Simulation summary

Within DFT (PBE), the (100) surface of orthorhombic ordered Zr0.5Ti0.5O2 in Pmn21 (slab thickness = 5.8 Å) (remark: doubtful: it includes the strain energy of another functional's geometry) is found to have a surface energy γ of 0.3 J/m2.
Within r2SCAN meta-GGA, the (110) surface of orthorhombic NbPt2 in Immm (slab thickness = 9.1 Å) (remark: doubtful: it includes the strain energy of another functional's geometry) is found to have a surface energy γ of 1.9 J/m2.